When Fe on Ga's site next to Si on Ga's site in wurtzite GaN (P63mc) (charge +1, spin 5/2, about C1 symmetry, nucleus: Ga with 4 N at 1.94 to 1.96 Å, 3.2 Å from the atom with the most spin) is calculated with r2SCAN on HSE06 geometries (remark: the sign means little, as η is near 1), the ⁶⁹Ga quadrupole coupling constant is 3.21 MHz.